{"compound": "H-terminated Si(001)-(2×1) under −1.5% biaxial strain", "system": "neutral As atom on Si's site, 2.29 nm² cell", "method": "r²SCAN+rVV10", "remark": "this method missed its lab check", "segregation energy to the first (top) atomic layer from the 9th (negative = energetically favored) [eV]": 0.43, "E(layer 2) − E(layer 9) [eV]": 0.05, "ΔE_seg (L9 → L3, trough site between dimer rows), <0 favourable [eV]": 0.18, "segregation energy from the ninth to the third atomic layer (under a dimer row), negative if favourable [eV]": -0.01, "E_seg, 9th → 4th layer, between dimer rows (negative if favorable) [eV]": 0.09, "ΔE_seg (L9 → L4, sub-dimer-row site), <0 favourable [eV]": 0.00}
{"compound": "hydrogen-covered silicon (001) 2×1 surface", "system": "neutral Ge atom on Si's site, 2.36 nm² cell", "method": "ωB97M-V//r²SCAN+rVV10", "remark": "r2SCAN+rVV10 missed its lab check", "segregation energy to the first (top) atomic layer from the 9th (negative = energetically favored) [eV]": 0.11, "E(layer 2) − E(layer 9) [eV]": -0.02, "ΔE_seg (L9 → L3, trough site between dimer rows), <0 favourable [eV]": -0.03, "segregation energy from the ninth to the third atomic layer (under a dimer row), negative if favourable [eV]": 0.03, "E_seg, 9th → 4th layer, between dimer rows (negative if favorable) [eV]": -0.03, "ΔE_seg (L9 → L4, sub-dimer-row site), <0 favourable [eV]": 0.03}
{"compound": "clean Ge(001)-(2×1) under −3.0% biaxial strain", "system": "neutral P atom on Ge's site, 1.20 nm² cell", "method": "RPBE//r²SCAN+rVV10", "remark": "r2SCAN+rVV10 missed its lab check", "segregation energy to the first (top) atomic layer from the 9th (negative = energetically favored) [eV]": -1.23, "E(layer 2) − E(layer 9) [eV]": -0.47, "ΔE_seg (L9 → L3, trough site between dimer rows), <0 favourable [eV]": -0.10, "segregation energy from the ninth to the third atomic layer (under a dimer row), negative if favourable [eV]": -0.53, "E_seg, 9th → 4th layer, between dimer rows (negative if favorable) [eV]": -0.12, "ΔE_seg (L9 → L4, sub-dimer-row site), <0 favourable [eV]": -0.42}